crystal, space group, system, method, remark, result
"otherwise H-covered Ge(001)-2×1, with its top layer of Si", -, "band of the Si-H stretch of SiH bonded to two Ge (one mode per cell) at the reacting site after the step Cl* + H* → HCl(g) (with both atoms from the first of two neighbouring top atoms that aren't dimerised (SiH-Cl and SiH-H); each site atom also has an outer H), cell area 2.6 nm²", r²SCAN+rVV10, the product may have lower forms, wave number (harmonic) 2165 cm-1; anharmonic wavenumber ν̃_anh (Morse approximation) 2084 cm-1; ν̃_harm with H replaced by ²H 1558 cm-1
H-passivated Si(110) surface with one H bonded to each top-layer Si, -, "band of the symmetric C-H stretch of CH3 bonded to Si (3 modes per cell) at the reacting site after the step Si-H* + SiMe3(NMe2) → Si-SiMe3* + HNMe2, cell area 1.3 nm²", r²SCAN+rVV10, the product may have lower forms, mean harmonic wavenumber weighted by IR intensity 3011 cm-1; anharmonic wavenumber ν̃_anh (Morse approximation) 2883 cm-1; ν̃_harm with H replaced by ²H 2163 cm-1
β-Si3N4(0001) with 6.0 NH2/nm² and 6.0 NH/nm², -, "band of the Si-N stretch of NH2 bonded to Mo and Si (mixed with the motion of the slab's own bonds; one mode per cell) at the reacting site after the step Mo(CO)6 → Mo(CO)5* + CO, cell area 1.5 nm²", rev-vdW-DF2, such values missed their lab check in r2SCAN+rVV10; the product may have lower forms, wave number (harmonic) 758 cm-1
4H-silicon carbide, P63mc, "B-O pair (B_C–O_i), 4H polytype, charge +1, Cs symmetry, local vibrational mode: the 2nd highest of 4, an asymmetric Si-B-Si stretch", r²SCAN, -, wave number within the harmonic approximation 1019 cm-1; harmonic LVM frequency for ¹⁰B instead of ¹¹B at the defect B site 1056 cm-1
clean GaN(0001)-2×2 with Ga adatoms, -, "band of the bend of GaH bonded to three N (mixed with the wag of H bonded to two Ga; 2 modes per cell) at the reacting site after the step H2(g) → H* + H* (at an adatom and the nearest rest atom (bare Ga and bare Ga)), cell area 1.0 nm²", r²SCAN+rVV10, "the product may have lower forms; less sure, as it couples to atoms that were held", mean harmonic wavenumber weighted by IR intensity 584 cm-1; ν̃_harm with H replaced by ²H 414 cm-1
α-cristobalite SiO2(101) surface with 4.9 single silanol groups per nm², -, "band of the rock of CH3 bonded to N (the 3rd highest in wavenumber of 3 such; 2 modes per cell) at the reacting site after the step O-H* + Mo(NtBu)2(NMe2)2 → O-Mo(NtBu)2(NMe2)* + HNMe2, cell area 1.6 nm²", rev-vdW-DF2, such values missed their lab check in r2SCAN+rVV10; the product may have lower forms, mean harmonic wavenumber weighted by IR intensity 1035 cm-1
bare AlN(10-10), -, "band of the antisymmetric C-H stretch of CH3 bonded to N (4 modes per cell) at the reacting site after the step SiMe3(NMe2) → SiMe3* + NMe2*, cell area 0.9 nm²", r²SCAN+rVV10, the product may have lower forms, mean harmonic wavenumber weighted by IR intensity 2964 cm-1; anharmonic wavenumber ν̃_anh (Morse approximation) 2823 cm-1; ν̃_harm with H replaced by ²H 2193 cm-1
monoclinic HfO2, P21/c, "Sn on Hf's site next to interstitial N, charge 0, at a 3-fold site of O, C1 symmetry, local vibrational mode: the only one, mainly a stretch of O-N", RPBE at r²SCAN's lattice, "its lab check passed, but had no case like this", wave number within the harmonic approximation 1152 cm-1
Si0.5Ge0.5(100)-(2×1) at 1 ML H coverage (one H on each dimer atom), -, "band of the bend of SiH bonded to three Ge (2 modes per cell) at the reacting site before the step Si-H* + SiMe3(NMe2) → Si-SiMe3* + HNMe2, cell area 1.2 nm²", r²SCAN+rVV10, one random arrangement of the alloy, mean harmonic wavenumber weighted by IR intensity 607 cm-1; ν̃_harm with H replaced by ²H 451 cm-1
zinc-blende GaAs, F-43m, "interstitial O, charge 0, C1 symmetry, local vibrational mode: the 2nd highest of 2", r²SCAN, -, "wave number within the harmonic approximation 428 cm-1; harmonic vibrational frequency (64-site supercell, single k-point) 428 cm-1; ω_harm (¹⁶O→¹⁸O at defect O) 414 cm-1"
gaseous Fe(OH)⁺, -, "quintet, cation of: hydroxoiron", ωB97X-D3(BJ), -, harmonic wave number ν̃ of vibration 1 of 3 in order of increasing energy 307 cm-1; harmonic wave number ν̃ of vibration 2 of 3 in order of increasing energy 841 cm-1; harmonic wave number ν̃ of vibration 3 of 3 in order of increasing energy 3891 cm-1
monoclinic zirconia, P21/c, "F-H pair (F_i–H_i), charge 0, C1 symmetry, local vibrational mode: the 2nd highest of 2, a bend or wag of H across its bond to O", PBEsol at r²SCAN's lattice, the structure may be metastable in r2SCAN, wave number within the harmonic approximation 882 cm-1
β-Ga2O3, C2/m, "In on Ga's site next to interstitial H, charge +1, at a 6-fold site of Ga, C1 symmetry, local vibrational mode: the highest of 3, mainly a stretch of O-H", RPBE at r²SCAN's lattice, "rough, as the stretch pulls hard on its neighbours", "harmonic vibrational frequency (80-site supercell, single k-point) 2851 cm-1"
"hydroxylated bixbyite In2O3(111), with 3.4 bridging OH per nm²", -, "band of the O-H stretch of OH bonded to Hf and In (one mode per cell) at the reacting site after the step O-H* + HfCl4 → O-HfCl3* + HCl, 1.8 nm² cell", rev-vdW-DF2, such values missed their lab check in r2SCAN+rVV10; noisy force constants; the product may have lower forms, wave number (harmonic) 3635 cm-1
wurtzite ZnO, P63mc, "P on Zn's site, charge +3, C3v symmetry, local vibrational mode: the highest of 3 found about its light atoms, 2-fold degenerate", HSE06 at r²SCAN's lattice, "its lab check passed, but had no case like this; further local modes may be missing", wave number within the harmonic approximation 968 cm-1
alpha-alumina, -, "C-C pair (C_Al–C_Al), charge +2, Ci symmetry, local vibrational mode: the 3rd highest of 6, shared by the defect's C and C", r²SCAN, "its lab check passed, but had no case like this", wave number within the harmonic approximation 1328 cm-1; ω_harm (both defect ¹²C → ¹³C) 1289 cm-1
gaseous InCl(OH), -, name: chloro(hydroxo)indium, ωB97X-D3(BJ), -, harmonic wave number ν̃ of vibration 1 of 6 in order of increasing energy 115 cm-1; harmonic wave number ν̃ of vibration 2 of 6 in order of increasing energy 283 cm-1; harmonic wave number ν̃ of vibration 3 of 6 in order of increasing energy 355 cm-1; harmonic wave number ν̃ of vibration 4 of 6 in order of increasing energy 569 cm-1; harmonic wave number ν̃ of vibration 5 of 6 in order of increasing energy 768 cm-1; harmonic wave number ν̃ of vibration 6 of 6 in order of increasing energy 3885 cm-1
gaseous InFBr2, -, name: dibromofluoroindium, ωB97X-D3(BJ), -, harmonic wave number ν̃ of vibration 1 of 6 in order of increasing energy 62 cm-1; harmonic wave number ν̃ of vibration 2 of 6 in order of increasing energy 105 cm-1; harmonic wave number ν̃ of vibration 3 of 6 in order of increasing energy 116 cm-1; harmonic wave number ν̃ of vibration 4 of 6 in order of increasing energy 251 cm-1; harmonic wave number ν̃ of vibration 5 of 6 in order of increasing energy 315 cm-1; harmonic wave number ν̃ of vibration 6 of 6 in order of increasing energy 615 cm-1
ordered Hf0.5Zr0.5O2, Pc, "Sr-H pair (Sr_Hf–H_i), polar orthorhombic phase, Hf and Zr in alternate (001) planes, charge -3, C1 symmetry, local vibrational mode: the 3rd highest of 3", RPBE at r²SCAN's lattice, -, wave number within the harmonic approximation 1089 cm-1
"hydroxylated MgO(111), with 13.1 bridging OH per nm²", -, "band of the O-H stretch of OH bonded to three Mg (4 modes per cell) at the reacting site before the step O-H* + SiMe3(NMe2) → O-SiMe3* + HNMe2, cell area 0.9 nm²", rev-vdW-DF2, such values missed their lab check in r2SCAN+rVV10, mean harmonic wavenumber weighted by IR intensity 3777 cm-1